{"formula": "Y2VIr3 intermetallic", "sg": "R-3m", "case": "W incorporated on the vanadium sublattice, 1/4 substitution", "xc": "vdW-DF3-opt2", "near-Fermi-level density of states (DOS, window half-width ≈ 0.4 eV) [states/eV per atom]": 0.584}
{"formula": "InSb-IV", "sg": "Cmcm", "xc": "DFT-PBEsol", "near-Fermi-level density of states (DOS, window half-width ≈ 0.4 eV) [states/eV per atom]": 0.364}
{"formula": "TiAl7 intermetallic", "sg": "Fm-3m", "case": "neutral Ti-on-Al antisite (next to 10 Al and 2 Ti), supercell size: 32 atoms", "xc": "DFT (LDA)", "near-Fermi-level density of states (DOS, window half-width ≈ 0.4 eV) [states/eV per atom]": 0.592}
{"formula": "Co4GaSe8 (cobalt gallium selenide)", "sg": "I-4m2", "case": "Te incorporated on the Se sublattice (4-fold site), 1/16 substitution", "xc": "r2SCAN+rVV10", "near-Fermi-level density of states (DOS, window half-width ≈ 0.4 eV) [states/eV per atom]": 0.472}
{"formula": "Y2Ga3Al3 intermetallic", "sg": "Pmmm", "case": "neutral missing Y atom, supercell size: 32 atoms", "xc": "WC", "near-Fermi-level density of states (DOS, window half-width ≈ 0.4 eV) [states/eV per atom]": 0.375}
{"formula": "Cu3Au-type TiPt3", "case": "In incorporated on the Pt sublattice, 8.33% In doping", "xc": "OFR2", "near-Fermi-level density of states (DOS, window half-width ≈ 0.4 eV) [states/eV per atom]": 1.028}
{"formula": "Zr2ZnN", "sg": "P63/mmc", "xc": "DFT-r2SCAN", "near-Fermi-level density of states (DOS, window half-width ≈ 0.4 eV) [states/eV per atom]": 0.454}
{"formula": "Nb12Al3Sn intermetallic", "sg": "Pmmm", "case": "neutral missing Al atom (site 1 of 2), supercell size: 32 atoms", "xc": "HSEsol", "near-Fermi-level density of states (DOS, window half-width ≈ 0.4 eV) [states/eV per atom]": 0.914}
{"formula": "ZrCoZn4", "sg": "Pmma", "case": "Cu substituting for Co, 25% Cu", "xc": "r2SCAN+rVV10", "near-Fermi-level density of states (DOS, window half-width ≈ 0.4 eV) [states/eV per atom]": 0.446}
{"formula": "YCoBN", "sg": "P4/nmm", "case": "neutral native Y interstitial, supercell size: 32 atoms", "xc": "AM05", "near-Fermi-level density of states (DOS, window half-width ≈ 0.4 eV) [states/eV per atom]": 0.355}
{"formula": "In3B2P2As3", "sg": "Cm", "case": "Si substituting for P (3-fold site), 1 in 6", "xc": "DFT-HSE06", "near-Fermi-level density of states (DOS, window half-width ≈ 0.4 eV) [states/eV per atom]": 0.096}
{"formula": "NbIr3 intermetallic", "sg": "Pm-3m", "xc": "LAK", "near-Fermi-level density of states (DOS, window half-width ≈ 0.4 eV) [states/eV per atom]": 0.361}
{"formula": "LaCuPdSb2", "sg": "P4/nmm", "case": "neutral B interstitial, 40-atom cell", "xc": "optB88-vdW", "near-Fermi-level density of states (DOS, window half-width ≈ 0.4 eV) [states/eV per atom]": 0.336}
{"formula": "TiMo2TaSe8", "sg": "Pmm2", "case": "Bi substituting for Mo (site 2 of 2), 1 in 8", "xc": "HSE12s", "near-Fermi-level density of states (DOS, window half-width ≈ 0.4 eV) [states/eV per atom]": 0.296}
{"formula": "TiNbSi2As2", "sg": "P4mm", "case": "neutral missing Si atom, supercell size: 24 atoms", "xc": "DFT-r2SCAN", "near-Fermi-level density of states (DOS, window half-width ≈ 0.4 eV) [states/eV per atom]": 0.353}
{"formula": "Ba8Pt5 intermetallic", "sg": "Amm2", "case": "neutral missing Ba atom (4-fold site), supercell size: 26 atoms", "xc": "rev-vdW-DF2", "near-Fermi-level density of states (DOS, window half-width ≈ 0.4 eV) [states/eV per atom]": 0.607}
{"formula": "LaRh2PtB (lanthanum rhodium platinum boride)", "sg": "P2/m", "xc": "vdW-DF3-opt2", "near-Fermi-level density of states (DOS, window half-width ≈ 0.4 eV) [states/eV per atom]": 0.250}
{"formula": "CaMg11Pd", "sg": "C2/m", "xc": "SOGGA", "near-Fermi-level density of states (DOS, window half-width ≈ 0.4 eV) [states/eV per atom]": 0.471}
{"formula": "Ru3Rh", "sg": "P-6m2", "case": "Co substituting for Rh (site 2 of 2), 16.7% Co", "xc": "rev-vdW-DF2", "near-Fermi-level density of states (DOS, window half-width ≈ 0.4 eV) [states/eV per atom]": 0.993, "spin polarization near the Fermi level [%]": 0.41, "maximum site-projected spin moment [μ_B]": 1.090}
{"formula": "Pt3In7 intermetallic", "sg": "Im-3m", "case": "Al incorporated on the Pt sublattice, 1/12 substitution", "xc": "DFT-HSE06", "near-Fermi-level density of states (DOS, window half-width ≈ 0.4 eV) [states/eV per atom]": 0.173}
{"formula": "Sc2IrInO8 (scandium iridium indium oxide)", "sg": "Cmmm", "case": "neutral missing Sc atom, supercell size: 24 atoms", "xc": "r2SCAN+rVV10", "remark": "doubtful: the average over energy may be far from the value at the Fermi level itself, and can even change the other way", "near-Fermi-level density of states (DOS, window half-width ≈ 0.4 eV) [states/eV per atom]": 0.433}
{"formula": "ScHf3Al8 intermetallic", "sg": "P3m1", "case": "neutral missing Hf atom (next to 12 Al, 1 Hf and 3 Sc), supercell size: 36 atoms", "xc": "optB88-vdW", "near-Fermi-level density of states (DOS, window half-width ≈ 0.4 eV) [states/eV per atom]": 0.409}
{"formula": "Sr3RhIn3Sn2", "sg": "P31m", "case": "neutral Sn vacancy, 27-atom cell", "xc": "DFT-r2SCAN", "remark": "doubtful: the average over energy may be far from the value at the Fermi level itself, and can even change the other way", "near-Fermi-level density of states (DOS, window half-width ≈ 0.4 eV) [states/eV per atom]": 0.513}
{"formula": "LaAl", "sg": "Cmcm", "case": "Cd substituting for Al (4-fold site), 25% Cd", "xc": "DFT-r2SCAN", "near-Fermi-level density of states (DOS, window half-width ≈ 0.4 eV) [states/eV per atom]": 0.641}